According to HSE06, monoclinic lithium rubidium molybdate [Cc] has a theoretical smallest valence-to-conduction band separation at the same k-point of 6.16 eV.

At the r2SCANh level, monoclinic Li$_5$TaO$_5$ [C2/m] shows a theoretical smallest valence-to-conduction band separation at the same k-point of 5.33 eV, a density of 4.65 g/cm3 and a ΔE vs. competing phases of 4 meV per atom.